Computed values

- gaseous Co(OAc)3, name: tris(acetato)cobalt: ωB97M-V//ωB97X-D3(BJ) (remark: spin-contaminated) change in the anion's energy on relaxing from the neutral's geometry -2.03 eV